Simulation summary

formula; symmetry; system; functional; remark; result
theta-Al2O3; C2/m; Mg on Al's site, charge 0, spin 1/2, on the Al site with 6 O at a mean 1.93 Å, about C1 symmetry, nucleus: O with 3 Al at 1.77 to 1.89 Å, 3.08 Å from the atom with the most spin; DD-PBE0 on HSE06 geometries; HSE06, which gave the structure, may spread the hole too far; "¹⁷O isotropic hyperfine coupling constant -2.58 MHz; anisotropic part b of the ¹⁷O hyperfine interaction (A∥ = a_iso + 2b) -2.75 MHz; ¹⁷O quadrupolar coupling constant CQ 2.83 MHz; net unpaired spin inside the atomic Voronoi polyhedron 0.013 electrons"
tetragonal ordered Mg0.5Zn0.5Se; P-4m2; iridium substituting for magnesium, alloy with ordered site occupancies; r²SCAN+rVV10 with HSE06 band edges; "spin-orbit coupling matters here, and is left out; less sure for a partly filled d or f shell; the host's gap may be too narrow"; "(+2/+1) level relative to the valence band maximum 0.53 eV; (+2/+1) level's depth below the conduction band minimum 2.41 eV; (+1/0) level relative to the valence band maximum 1.12 eV; (+1/0) level's depth below the conduction band minimum 1.82 eV; (0/−1) level relative to the valence band maximum 2.50 eV; (0/−1) level's depth below the conduction band minimum 0.45 eV"
a-In-Ga-Zn-O (In:Ga:Zn = 2:2:1) containing an H_i defect; -; model 3 (168 atoms/cell); HISS + transition-state theory with r²SCAN prefactors; "a learned potential made the glass; the activation energy is too high, to judge by measurements"; log10 D (cm²/s) at 100 °C, q = +1 -18.8
isolated Mo adatom on a 1T-ZrS2 monolayer; -; -; r²SCAN+rVV10; "this method missed its lab check on barriers; assumes that the spin changes freely along the path"; Ed (hopping, easiest direction) 1.506 eV
combined attack of HF and H3O⁺ on a GaCl2(H2O)-NHGa(OH)2(H2O) cluster representing GaN with Ga–N bond rupture in aqueous medium; -; 3 more waters included explicitly, 1 mol dm⁻³ etchant with its components already associated, metal first takes up the new ligand; r²SCAN-D4/SMD//B3LYP-D4; "this method missed its lab check; includes the metal's uptake of water; the metal may hold too few waters; forms with a further bridge, which can be much lower, were left out"; "Gibbs free energy of the reactant complex relative to the separated reactants at 25 °C -44.1 kJ/mol; free energy of the Ga–F bond-forming transition state TS1 relative to the isolated reactants at 25 °C -28.7 kJ/mol; Gibbs energy with respect to the infinitely separated reactants of the intermediate with the bond intact and a new group other than water coordinated to the metal at 25 °C -41.8 kJ/mol; Gibbs free energy change ΔG on going from the separated reactants to the second TS (Ga–N scission) at 25 °C 20.4 kJ/mol; product-complex free energy at 25 °C, referenced to the free reactants -71.2 kJ/mol"
O monovacancy close to the am-SiO2/beta-Ga2O3(-201) heterointerface; -; 5.1 Å into the amorphous SiO2 from interface 1, total charge 0, reaction: Si-Si + H2 → Si-H + H-Si; r²SCAN+rVV10; "one path at one site in one model; the reactants have a lower arrangement; not checked against measurements"; energy of the initial state with respect to the neutral site plus free H2 0.37 eV
zinc-blende GaAs; F-43m; Au on Ga's site, charge 0, spin 1, about C3v symmetry, nucleus: As with 3 Ga at 2.42 to 2.43 Å and 1 Au at 2.47 Å, 2.47 Å from the atom with the most spin; DD-PBE0 on HSE06 geometries; "the ground state is unsure; sensitive to the k-mesh; rough, as it's sensitive to the k-mesh"; quadrupole coupling constant e²qQ/h of ⁷⁵As -52.3 MHz
gaseous AlCl2(NEtMe); -; name: dichloro(ethylmethylamido)aluminium; G0W0@ωB97X-D3(BJ)//ωB97X-D3(BJ); not checked against measurements; "EB of occupied level 2 (numbered from the HOMO, degenerate levels grouped) 11.8 eV; EB of occupied level 3 (numbered from the HOMO, degenerate levels grouped) 12.1 eV; EB of occupied level 4 (numbered from the HOMO, degenerate levels grouped) 12.4 eV; EB of occupied level 5 (numbered from the HOMO, degenerate levels grouped) 12.6 eV; EB of occupied level 6 (numbered from the HOMO, degenerate levels grouped) 12.9 eV; EB of occupied level 7 (numbered from the HOMO, degenerate levels grouped) 13.3 eV"
In-Ga-O in the amorphous phase (In:Ga at. ratio 2:1); -; "O atom (bonded to 2 In and 1 Ga; 3.43 Å from the defect) at an O vacancy (charge +2; the missing O was bonded to 3 Ga; nearest metals Ga at 2.2 Å, Ga at 2.5 Å, Ga at 2.6 Å, Ga at 2.8 Å and Ga at 3.1 Å)"; LAK on r²SCAN geometries; "such values missed their lab check; a learned potential made the glass; the structure isn't a minimum in HSE06"; ¹⁷O quadrupolar coupling constant C_Q 4.41 MHz
cubic VN (vanadium nitride); Fm-3m; pure shear stress on the (111) plane in the [11-2] direction; r2SCAN meta-GGA; in r2SCAN the structure is unstable, or nearly so, even before it's strained; "volumetric strain at a shear strain of 42% 11.1 %; volumetric strain at a shear strain of 45.5% 13.3 %; volumetric strain at a shear strain of 49% 15.7 %; volumetric strain at a shear strain of 52.5% 18.3 %; volumetric strain at a shear strain of 56% 21.0 %; volumetric strain at a shear strain of 59.5% 23.6 %"
β-Si3N4(0001) with 6.0 OH and 6.0 NH per nm²; -; "band of the antisymmetric C-H stretch of CH3 bonded to N (the lower in wavenumber of 2 such; 9 modes per cell) at the reacting site after the step O-H* + Hf(NMe2)4 → O-Hf(NMe2)3* + HNMe2, 1.5 nm² cell"; rev-vdW-DF2; the product may have lower forms; average bond length for the stretching mode 1.108 Å
C_O with added H near the a-SiO2/a-InGaZnO4 interface; -; within non-crystalline InGaZnO4, 2.2 Å from interface no. 2; HSE06 hybrid DFT; "one site in one model; includes a wider rearrangement of the stack; an unsure charge correction; the passivant doesn't stay bonded at the defect; not checked against measurements"; "H binding energy at fixed charge state q = +4 (free-atom reference, positive = bound) 1.25 eV; energy required to remove the H atom to a free atom, with the Fermi level at the VBM of amorphous InGaZnO4 5.08 eV; binding energy with respect to atomic H (positive = exothermic binding) at EF = EV + Eg/2 of amorphous InGaZnO4 3.77 eV; energy required to remove the H atom to a free atom, with the Fermi level at the CBM of amorphous InGaZnO4 2.46 eV"
Ga-Zn-O in the amorphous phase (Ga:Zn at. ratio 1:5); -; "O atom (bonded to 4 Zn; 3.87 Å from the defect) at an O vacancy with one H 2.3 Å away (charge -1; as H on metal; the missing O was bonded to 2 Ga and 1 Zn; the metals nearest to the vacant site are Ga at 1.6 Å, Ga at 1.8 Å, Zn at 2.5 Å, Zn at 2.9 Å and Zn at 3.3 Å)"; LAK on r²SCAN geometries; "such values missed their lab check; a learned potential made the glass; metals trap two of the electrons, and in HSE06 such forms are almost never as stable as charge +1"; ¹⁷O quadrupolar coupling constant C_Q -1.41 MHz
(-111) HfF4; -; ligand transfer F* + Si(CH3)4 → CH3* + SiF(CH3)3, which hands CH3 to a top Hf atom (originally bonded to 6 F), 1.78 nm² supercell; r²SCAN+rVV10; this method missed its lab check on barriers; "activation barrier relative to the adsorbed state 1.37 eV; TS energy relative to separated reactants 0.87 eV; reverse activation barrier relative to the adsorbed products 0.85 eV; overall barrier including desorption (largest rise from any state to a later one) 1.37 eV"
rutile tin dioxide; P42/mnm; cobalt substituting for tin, M_tot = 1 μ_B at q = 0, M_tot = 2 μ_B at q = -1, metastable state at q = -1; r²SCAN + one-dimensional multiphonon theory with HSE06 coupling; "a lower electronic state was found; such values missed their lab check badly, and real capture can be far faster"; electron capture cross section by direct multiphonon emission at room temperature for the defect in charge state 0 5e-17 cm²
a-InGaZnO4 functionalized with OH at 6.9 groups/nm²; -; "N atom (in C7H11NZr; bonded to 2 C and Zr, and to Ga of the surface) of the adsorbed product of the step O-H* + O-Zr(C5H5)(NMe2)2* → (O)2Zr(C5H5)(NMe2)* + HNMe2 (earlier: ZrCp(NMe2)3 binds at O-H and loses NMe2 as HNMe2), θ = 0.86 nm⁻²"; HSE06 ΔSCF on r²SCAN+rVV10 geometries; "not checked against measurements; one small patch, and a learned potential made the glass; the surface is metastable, as it has a lower form; the product may have lower forms"; shift in N 1s binding energy from N bonded to 2 C and Zr in gas-phase ZrCp(NMe2)3 (mean over 3 atoms) 1.32 eV
elementary step *SiCl2I → *SiClI + *Cl on tetragonal-phase MoSi2(110) with mixed Mo/Si termination; -; -; harmonic transition-state theory on RPBE//rev-vdW-DF2; -; log10(k_rev/s⁻¹) at 300 °C, per site at unit coverages 10.6
hafnon (hafnium silicate); -; defect pair of boron substituting for silicon and hydrogen at an interstitial site, charge -1, spin 1/2, about C1 symmetry, nucleus: B with 3 O at 1.44 to 1.48 Å, part of the defect and with the most spin; DD-PBE0 on HSE06 geometries; this charge is never the stable one; "isotropic component of the boron-11 hyperfine interaction 224 MHz; dipolar hyperfine coupling T of ¹¹B (A∥ = a_iso + 2T) 29.4 MHz; ¹¹B quadrupolar coupling constant CQ -0.54 MHz; net unpaired spin inside the atomic Voronoi polyhedron 0.438 electrons"
Cu(110) with no preadsorbed species; -; "band of the antisymmetric N-C stretch of CH3 bonded to N (mixed with the rock of CH3 bonded to N; one mode per cell) at the reacting site after the step SiMe3(NMe2) → SiMe3* + NMe2*, 1.1 nm² surface cell"; DFT (PBEsol); "not checked against measurements; the product may have lower forms"; out-of-plane IR intensity per cell 0.0 km/mol
polar orthorhombic (Pca21) ZrO2 with Mg on 6.25% of the cation sites and W on 6.25% of the cation sites; -; stress-free, one quasi-random Zr28Mg2W2O64 cell, uniform polarization reversal with the polar and spacer layers swapping roles; r²SCAN+rVV10; "this method missed its lab check; another path to the same state is lower; real films switch at far lower fields"; "Ec,int from the path's maximum slope, forward direction 11.2 MV/cm; theoretical intrinsic coercivity from the steepest slope of the polarization-reversal path, backward 9.5 MV/cm"
the second transition state in the aqueous cleavage of the Si-Ge bond of SiH(GeH3)(OH)-GeH3 (a cluster model of SiGe) by acid hydrolysis with H3O⁺; -; "3 further explicit waters, etchant at 1 mol/L, direct path with no adduct; at this point: 2 H transfers"; B3LYP-D4/C-PCM; -; "Si–Ge_LG distance (LG: leaving group) 4.117 Å; imaginary frequency magnitude 872 cm-1"
GaP; F-43m; S on P's site at the Ga core of the 30° Shockley partial, Burgers vector 1/6⟨112⟩, line along ⟨110⟩, glide plane (111), core structure: glide set, with its core atoms paired along the line, one defect per 15.4 Å of line; HSE06 on r²SCAN geometries; "the same calculation in r2SCAN missed its lab check in Si; includes the potential of a charged line, which depends on the cell"; "defect–dislocation interaction energy, attraction counted as positive, Fermi energy 0.71 eV above the valence band edge 0.42 eV; defect–dislocation interaction energy, attraction counted as positive, Fermi energy 1.96 eV above the valence band edge 0.42 eV"
β-Ga2O3 (C2/m) with substitutional Ta_Ga at a concentration of 3.2×10²¹ cm⁻³ (8.33% of Ga sites); -; uncharged dopants in a regular array, each next to 6 oxygen atoms, r2SCAN lattice as before doping, mirror-only site symmetry, SOC ignored; TASK on r²SCAN geometries; "not checked against measurements; dopant states pin the Fermi level, so the carrier count is an estimate"; "tantalum character of the conduction band edge 19 %; energy of the minority-spin conduction band edge relative to the majority-spin edge 0.274 eV"
zinc-blende GaSb; F-43m; interstitial Mn; r²SCAN+rVV10 with HSE06 band edges; "an unsure finite-size correction; a lower state may be missing; such peaks were too low in GaN"; photoluminescence peak energy for radiative recombination of a valence-band hole with the defect in charge state +1 0.30 eV